- orthorhombic ordered NiSe$_{0.5}$S$_{0.5}$ (space group Cmm2, No. 35): r2SCAN meta-GGA vibrational free energy (50 K) 35 meV/atom, vibrational free energy (100 K) 32 meV/atom, vibrational free energy (200 K) 14 meV/atom, vibrational free energy (298 K) -14 meV/atom, vibrational free energy (600 K) -142 meV/atom, vibrational free energy (1000 K) -371 meV/atom
- Ag2Cu2TeO6 (space group C2/m), at 600 K: r2SCAN meta-GGA lattice thermal conductivity 2.8 W/(m K), isotopically pure lattice thermal conductivity 2.8 W/(m K), lattice thermal conductivity in 100 nm grains 2.4 W/(m K), lattice thermal diffusivity 1.0 mm²/s, isochoric heat capacity 2.83 MJ/(m³ K), heat capacity weighted anharmonic linewidth percent of frequency 7.6